* monoclinic WP2, (010) surface, film thickness 6.3 Å: SOGGA (remark: doubtful: it includes the strain energy of another functional's geometry) γ_surf 2.21 J m-2
* tetragonal Bi2Sc2Sr2S (I4/mmm, tetragonal), (100) surface, film thickness 4.9 Å: r2SCAN meta-GGA mean nearest-neighbor separation 2.816 Å, slab thickness between the outermost nuclei 3.550 Å, closest atom–atom distance 2.518 Å
* double perovskite ReInSr2O6, (010) surface, film thickness 11.5 Å: r2SCAN meta-GGA (remark: doubtful: two programs disagree under PBEsol) magnetic moment 0.20 μB/atom
* tetragonal CuYP (I41md, tetragonal), point defect Lu_Y, 1 of 10 replaced: r2SCAN+SOC electronic DOS in a window of about ±0.4 eV centered on the Fermi energy 0.371 states/eV per atom